[B3LYP-D4/C-PCM] second intermediate in the aqueous cleavage of the B-O bond of B(OH)2-OSi(OH)3 (a cluster model of borosilicate glass) by water, 6 further explicit waters, in pure water, associative path; at this point: adduct: interatomic distance r(B-O) for the bond to the departing group = 1.471 Å